DFT results

[MACE-MPA-0 (machine-learned potential)] NbTiZr4Hf2O16 in Imm2: shear modulus (VRH average) = 90.55 GPa, Hill Young's modulus EH = 236.1 GPa, maximum phonon frequency at Γ (simulation cell) = 709.2 cm^-1, mixing energy relative to HfZr2TiO8 and HfZr2NbO8 in the Cmm2 structure = -22.59 meV atom⁻¹
[vdW-DF2] (11-20) YLa surface in P3m1, 5.5 Å thick layer: density of states within about 0.2 eV of the Fermi energy = 2.240 states/eV per atom
[r2SCAN] lead selenite (PbSeO3) in P21/m, (001) face, 19.2 Å thick layer: computed direct band gap = 3.737 eV; vs measured: bulk PbSeO3 (P21/m): band gap = 3.17 eV
[MACE-MPA-0 (machine-learned potential)] (010) ordered NiSi0.5Ge0.5 surface in Pmc21, 5.7 Å thick layer: surface energy per unit area = 1.8 J m-2
[r2SCAN] ordered Ge0.25Si0.75 in C2/m: volume = 21 Å3/atom
[r2SCAN] Ti2MnCdO6 in Pc, point defect In(Cd), 1/4 substitution (remark: not the ground state; doubtful: the moment doesn't fit the electron count, so bands are partly filled on this k-mesh): computed widest DOS gap near the Fermi level EF = 1.397 eV, computed energy gap between occupied and unoccupied states = 0.000 eV
[PBE] (010) FeCo surface in Cmmm, 8.1 Å thick layer: magnetic moment = 2.2 μB per atom
[PBEsol] Fe2Co in Fmmm, (010) surface, 7.9 Å film: vacuum work function = 5.0 eV
[PBEsol] vanadium dioxide(R), point defect Sb(V), 1/8 substitution: a-axis lattice constant = 4.553 Å, c lattice constant = 2.878 Å, average distance from the dopant site to its 6 nearest neighbors = 1.989 Å, change in cell volume per atom = 3.446 %
[r2SCAN] Al4Ni3 in P-1: density of states within about 0.4 eV of the Fermi energy = 0.480 states/eV per atom
[PBE] ordered CoAgSi0.5Ge1.5 in Pm (remark: doubtful: it includes the strain energy of another functional's geometry): mixing energy relative to CoAgSi2 and CoAgGe2 in the Pmc21 structure = -5.276 meV atom⁻¹
[LDA] (001) GaScO3 surface in C2/m, 11.7 Å thick layer (remark: doubtful: it includes the strain energy of another functional's geometry): surface energy per unit area = 1.7 J m-2
[LDA] Ga2Al4PAs2Sb3 in Pm: E_form = -0.3 eV/atom
[rev-vdW-DF2] TaMoTe4 in P-6m2, neutral Te vacancy (next to 3 Ta), 24-atom cell (remark: doubtful): density of states within about 0.4 eV of the Fermi energy = 0.381 states/eV per atom
[r2SCAN] (11-20) wurtzite indium antimonide surface in P63mc, 4.7 Å thick layer: VBM depth below vacuum = 5.2 eV; vs measured: InSb (F-43m): ionisation energy = 4.77 eV (photothreshold)
[PBE] Al6NiPt3 in P3m1, point defect Hg(Al) (site 1 of 6), dopant: Hg, 16.7%: density of states within about 0.4 eV of the Fermi energy = 0.298 states/eV per atom
[revPBE] (110) fluorite-type nickel disilicide surface, 5.8 Å thick layer (remark: doubtful: it includes the strain energy of another functional's geometry): surface energy per unit area = 1.2 J m-2
[WC] ordered In0.625Ga0.375P0.375Sb0.625 in Pm (remark: doubtful: it includes the strain energy of another functional's geometry): E_form = -0.1 eV/atom
[PBE] WTi9Ge6 in Amm2, neutral point defect V(Ge) (site 4 of 4), cell size N_atoms = 32: average displacement of first-nearest-neighbor atoms away from the defect site = -0.113 Å, displacement d_max of the most displaced host atom = 0.270 Å
[PBEsol] FeNi3 in Cmmm: a-axis lattice constant = 4.914 Å, lattice parameter b = 7.010 Å, c lattice constant = 2.461 Å
[HSE06@PBE] HfSSe in Cm: computed bandgap = 1.3 eV
[r2SCAN] MoTa2CN2 in Amm2: E_form = -0.9 eV/atom
[PET-OMAD-S (machine-learned potential)] Al2GaSb3 in P3m1, neutral point defect V(Sb) (next to 4 Al), 24-atom host supercell, chemical potentials taken from the elemental phases: E_f = 3.2 eV
[r2SCAN+D4] α-lithium aluminum oxide in R-3m, neutral point defect V(Al), 28-atom host supercell, chemical potentials taken from the elemental phases (remark: doubtful: it includes the strain energy of another functional's geometry): E_f = 12.6 eV